Simulation summary

Ta8Ir intermetallic (#139)
functional: GGA-PBEsol
mean atomic volume: 17.1 Å³ per atom

cesium rubidium technetium oxide CsRb2TcO4 (#121)
functional: SG4
mean atomic volume: 21.7 Å³ per atom

Ag2ZnAlTe4 (I-4)
functional: r2SCAN+SOC
density of states within about 0.4 eV of the Fermi energy: 0.473 states/eV per atom

Mg4Zr5 intermetallic (#139), (100)-oriented surface, 18.8 Å slab
functional: r²SCAN
surface energy γ: 1.58 J m⁻²

strontium silver tantalum sulfide SrAgTaS4 (#11)
functional: r²SCAN
hole effective mass (harmonic mean over directions): 1.371 mₑ

VSi2O6(001) surface (#15), 7.5 Å slab
functional: r2SCAN+rVV10
density of states within about 0.2 eV of the Fermi energy: 0.161 states/eV per atom
spin polarization near the Fermi level: 100 %
largest on-site spin moment: 1.617 μ_B

indium gallium sulfide InGaS3 (#169), Sn_In, 1/6 substitution
functional: MACE-MPA-0 (machine-learned potential)
substitution energy: 0.78 eV

TiPt2 (Immm), (010) surface, 5.7 Å film
functional: r2SCAN+SOC
density of states within about 0.2 eV of the Fermi energy: 0.946 states/eV per atom

strontium phosphide SrP4 (#14), neutral V_P (4-fold site), supercell of 30 atoms
functional: GGA-PBEsol
remark: doubtful: the moment doesn't fit the electron count, so bands are partly filled on this k-mesh
net spin magnetic moment per cell: 0.555 μ_B
largest on-site spin moment: 0.098 μ_B

calcium titanium oxide CaTi2O4 (#63), Cd_Ti, 1/12 substitution
functional: PET-MAD-S 1.6 (machine-learned potential)
substitution energy: 3.89 eV

manganese tin fluoride Mn2SnF6 (#162), (11-20)-oriented surface, 11.1 Å slab
functional: r2SCAN+rVV10
largest on-site spin moment: 4.386 μ_B

Hf3Rh2PdGaAl2(010) surface (#38), 12.4 Å slab
functional: r²SCAN
density of states within about 0.2 eV of the Fermi energy: 0.633 states/eV per atom

CoNiPt2 intermetallic (#123)
functional: rMS-RPBEl
total magnetic moment per atom: 0.90 μ_B/atom

L12 TaRh3(111) surface, 13.3 Å slab
functional: HISS
calculated E_gap: 0.00 eV

CdIn4P4Se (#160)
functional: GGA-PBEsol
hole effective mass (harmonic mean over directions): 0.117 mₑ
modulus of rigidity (Hill average): 28.11 GPa
Hill Young's modulus EH: 73.48 GPa
single-crystal elastic constant C11: 107.6 GPa
single-crystal elastic constant C12: 43.86 GPa

magnesium cobalt copper oxide MgCoCuO3 (#31)
functional: BEEF-vdW
remark: doubtful: it includes the strain energy of another functional's geometry
ΔH_mix relative to MgCu2O3 (Pmmn) and MgCo2O3 (Pmmn): 12.35 meV/atom